Computed values

Calculations on Mg14MnCrO16 (space group Pmmm) with DFT-HSE06 yield a calculated band gap of 2.34 eV.

With DFT-HSE06, we obtain for PuNa2Rb2Se4 (space group C2/m) a calculated band gap of 1.44 eV.

With DFT-HSE06, we obtain for Au4Pd4Zr (space group I4/mmm) a calculated band gap of 0.00 eV.

With DFT-r2SCAN, we obtain for Rh12CoFe3 (space group P4/mmm) a calculated band gap of 0.00 eV.

With DFT-HSE06, we obtain for HfMnSr2O6 (space group P4/mmm) a calculated band gap of 1.42 eV.

Calculations on HfZrSnC (space group P63mc) with DFT-HSE06 yield a calculated band gap of 0.00 eV.

With r²SCAN+rVV10, we obtain for YPbRbO3 (space group P21/m) a calculated band gap of 3.19 eV.

With DFT-HSE06, we obtain for Pu2ZnF8 (space group C2/m) a calculated band gap of 3.72 eV.

Calculations on MnFr2H5 (space group I4mm) with DFT-r2SCAN yield a calculated band gap of 2.23 eV.

With DFT-HSE06, we obtain for SnBi2Se4 (space group R-3m) a calculated band gap of 0.74 eV.

With r²SCAN+U+rVV10, we obtain for CrCuKCl6 (space group C2) a calculated band gap of 0.90 eV.

Calculations on FeV5Te12 (space group P21/m) with r²SCAN+rVV10 yield a calculated band gap of 0.00 eV.